Simulation summary

When H2O adsorbed on a full inhibitor layer of pivalic acid (bound by tBuCOOH + OH* → C5H9O2* + H2O; 2.8 per nm²) on amorphous SiO2 with 4.1 OH per nm² (1.45 nm² cell) is calculated with transition-state theory on r2SCAN+rVV10 (remark: this method missed its lab check on layers' densities and losses; one patch of a glass that a learned potential made; the slab has a lower form), the Arrhenius activation energy of molecular desorption (250 °C) is 0.39 eV, the log10 of the prefactor of molecular desorption in s⁻¹ (250 °C) is 14.6, the log10 of the rate constant of molecular desorption in s⁻¹ (150 °C) is 9.9, the log10 of the rate constant of molecular desorption in s⁻¹ (250 °C) is 10.8, the log10 of the rate constant of molecular desorption in s⁻¹ (350 °C) is 11.4 and the log10 of the rate constant of molecular desorption in s⁻¹ (450 °C) is 11.8.